Simulation summary

DFT-PBEsol predicts that the band of the bend of OH bonded to Hf and Sn (mixed with the Sn-O stretch of OH bonded to Hf and Sn; the lower in wavenumber of 2 such; one mode per cell) at the reacting site after the step Sn-O-H* + HfCl4 → Sn-O-HfCl3* + HCl (earlier: SnCl4 binds at O-H and loses Cl as HCl, then H2O replaces the grafted group's Cl with OH, releasing HCl (three times)) on low-cristobalite SiO2(101) (single-silanol coverage: 4.9 nm⁻²) (1.6 nm² cell) (remark: such values missed their lab check in r2SCAN+rVV10; the product may have lower forms; less sure, as it couples to atoms that were held) has a harmonic wavenumber of 431 cm-1.